Formula, Symmetry, Case, Method, Remark, Result
monoclinic GeCO4, "Cc, #9", -, GGA-PBE, doubtful: it includes the strain energy of another functional's geometry, E_form -1.21 eV/atom
tetragonal PZT 50/50, "P4mm, #99", +1% uniaxial strain parallel to [100], GGA-PBE, doubtful, direction-averaged hole mass mh (harmonic mean) 0.566 mₑ